HSE06 hybrid DFT gives Zn2Sn2SbAs3 (C2) a calculated bandgap energy of 0.51 eV.
HSE06 hybrid DFT gives trigonal BClS (P321, #150) a calculated bandgap energy of 3.70 eV.